First-principles data

We ran r2SCAN on ZrMgNa<sub>2</sub>S<sub>4</sub>(111) (P2/m) and found that its VBM depth below vacuum is 5.60 eV. We ran r2SCAN on TaZr<sub>2</sub>YO<sub>8</sub>(21-1) (P2/c) and found that its VBM depth below vacuum is 6.70 eV. When the (100) surface of CuAu2TaTe4 (P-42m) is calculated with r2SCAN, the VBM depth below vacuum is 4.65 eV. We ran r2SCAN+rVV10 on the (10-1) surface of (ClO2)PF6 (C2/c) and found that its VBM depth below vacuum is 9.40 eV. We ran r2SCAN on NbSb<sub>3</sub>O<sub>7</sub>(110) (P-1) and found that its VBM depth below vacuum is 5.56 eV. We ran r2SCAN+U on WPtO<sub>4</sub>(001) (Pnma) and found that its VBM depth below vacuum is 6.27 eV. When Be<sub>2</sub>CuBS<sub>4</sub>(010) (Pmn2<sub>1</sub>) is calculated with r2SCAN, the VBM depth below vacuum is 5.91 eV. We ran r2SCAN on Mg<sub>4</sub>B<sub>6</sub>O<sub>13</sub>(110) (I-43m) and found that its VBM depth below vacuum is 7.43 eV.